Simulation summary

When copper(II) sulfide in F-43m, cubic is calculated with M11-L, the electronic density of states near the Fermi level (within about 0.4 eV) is 0.765 states/eV per atom.
When Sc substituting for Cu (site 2 of 2) in Cu3SbS4 in Pmn21 (1 in 12) is calculated with r2SCAN meta-GGA, the electronic density of states near the Fermi level (within about 0.4 eV) is 0.302 states/eV per atom.